| compound | case | functional | indium–arsenic separation along the bond to the leaving group [angstrom] | magnitude of the imaginary wavenumber [cm^-1] |
|---|---|---|---|---|
| the third transition state in the aqueous cleavage of the In-As bond of In(OH)2(H2O)-AsH2 (a cluster model of InAs) by HF | 2 further explicit waters, etchant at 1 mol/L, a path on which the metal first binds the new group; at this point: In-As breaks | B3LYP-D4/C-PCM | 3.649 | 40 |